Simulation summary

compound, space group, system, functional, remark, result
AgAu2In, F-43m, -, revPBE, -, density of electronic states g(E) within roughly 0.2 eV on either side of the Fermi level 0.269 states/eV per atom; mean Fermi velocity ⟨v_F⟩ 13.24 10⁵ m/s
Ti2Nb3Mo3, Pmm2, -, rev-vdW-DF2, -, density of electronic states g(E) within roughly 0.2 eV on either side of the Fermi level 1.224 states/eV per atom
Ru4GeSi, P-6m2, -, DFT-PBEsol, -, density of electronic states g(E) within roughly 0.2 eV on either side of the Fermi level 1.322 states/eV per atom; spin polarization near the Fermi level -30.67 %; largest single-site spin moment (m_max) 0.626 Bohr magnetons
MoPtSe2Te2, -, "ultrathin sheet, on the lattice of ZrPtSe2Te2", DFT-r2SCAN, -, density of electronic states g(E) within roughly 0.2 eV on either side of the Fermi level 0.326 states/eV per atom; spin polarization near the Fermi level 93.58 %; largest single-site spin moment (m_max) 1.856 Bohr magnetons
NbPtS4, C2/m, -, PBE+D3(BJ), -, density of electronic states g(E) within roughly 0.2 eV on either side of the Fermi level 0.620 states/eV per atom
TaSSe, P63mc, at 1 GPa, r²SCAN+rVV10, -, density of electronic states g(E) within roughly 0.2 eV on either side of the Fermi level 0.778 states/eV per atom
HfTiN2, P4/mmm, "+1.6% uniaxial strain along [110], other dimensions held", DFT-PBEsol, -, density of electronic states g(E) within roughly 0.2 eV on either side of the Fermi level 0.400 states/eV per atom; mean Fermi velocity ⟨v_F⟩ 7.548 10⁵ m/s; ΔE vs. the undeformed cell 4.951 meV/atom; uniaxial normal stress (compression negative) 9.459 GPa
GeGaSbTe4, R3m, -, DFT-r2SCAN, doubtful, density of electronic states g(E) within roughly 0.2 eV on either side of the Fermi level 0.588 states/eV per atom